Simulation summary

monoclinic InGa₂P₃ (space group P2), neutral oxygen at an interstitial site, supercell of 24 atoms | evGW@r2SCAN | theoretical largest eigenvalue gap in the neighborhood of the Fermi level 2.013 eV | theoretical energy gap between occupied and unoccupied states 2.013 eV
SnGe (space group R3m), neutral Ge vacancy (site 3 of 7), 42-atom cell | HISS | density of states within about 0.4 eV of the Fermi energy 0.149 states/eV per atom
monoclinic VH₄O₂I₂ (space group C2/m) | GGA-PBEsol | magnetic moment per atom 0.3 μB per atom
Ag5Zn2Ga4 (space group P-1), neutral Ag vacancy (site 3 of 3), 33-atom cell, from the pure elements | HSE (remark: doubtful: it includes the strain energy of another functional's geometry) | ΔEf 0.5 eV
VTaO4 (space group P21/c) | PET-OMat-S (machine-learned potential) | lowest optical phonon frequency at Γ (imaginary shown as negative) 68.70 cm⁻¹
LiH₂N, 2D form | TM | ionization potential (IP) 4.4 eV
BaAg2SnS2Se2 (space group C2), (100) surface, 4.1 Å film | vdW-DF-C09 | ionization potential (IP) 5.6 eV
orthorhombic Sr₂Ag₄GaSn₃ (space group C222), substitutional lanthanum on the strontium site, sublattice concentration 1/6 | HSE | density of states within about 0.4 eV of the Fermi energy 0.391 states/eV per atom
tetragonal VNi₁₄Ga (space group P4/mmm), substitutional silver on the nickel site (site 1 of 5), sublattice concentration 1/28 | r²SCAN (remark: doubtful) | substitution energy E_sub 1.1 eV
monoclinic ZrSnS₄ (space group P2₁/m) | rVV10 (remark: without LO-TO splitting) | top zone-centre optical mode 326 cm⁻¹
CsKSr2STe2 (space group Cm) | r²SCAN | Debye temperature ΘD from the average sound velocity 132.5 K
cubic Nb₃Mo (space group Fm-3m), substitutional manganese on the molybdenum site, sublattice concentration 1/8 | optB88-vdW (remark: doubtful: it includes the strain energy of another functional's geometry) | substitution energy E_sub 0.3 eV